{"formula": "Fe2CoSn3", "sg": "Cmmm", "xc": "DFT-r2SCAN", "formation energy [eV/atom]": 0.1}
{"formula": "CrOF", "sg": "#59", "xc": "r2SCAN+rVV10", "largest atomic moment [μB]": 2.43, "magnetisation [T]": 0.00, "lead of parallel spins over the best other order [meV per magnetic atom]": -1}
{"formula": "Ag2ZnSnSeS3", "sg": "#8", "xc": "DFT-r2SCAN", "magnetic moment [μB/atom]": 0.0}
{"formula": "(001) ScPt7Ge2 surface", "sg": "#139", "case": "slab: large", "xc": "DFT-r2SCAN", "adsorption energy of S by r2SCAN [eV]": -2.134}
{"formula": "V6MnGa", "sg": "Pm-3", "case": "(111) surface", "xc": "DFT-r2SCAN", "surface energy [J/m2]": 2.8}
{"formula": "Y2AuGa3", "sg": "#156", "xc": "DFT-r2SCAN", "calculated band gap [eV]": 0.0}
{"formula": "Zr3In", "sg": "Pm-3m", "case": "(110) surface", "xc": "DFT-r2SCAN", "work function [eV]": 3.9}
{"formula": "(310) Sc5Cu2 surface", "sg": "#15", "xc": "DFT-r2SCAN", "surface energy [J/m2]": 1.5}